Task: estimate the GFN1-xTB (tight binding) result for ordered Zr0.2Ti0.8N [C2/m] (-1% uniaxial strain along [010]).
Answer: volume 9.3 Å³ per atom